* HgCdSiTe4 (space group No. 82): r2SCAN meta-GGA net moment 0.0 μB per atom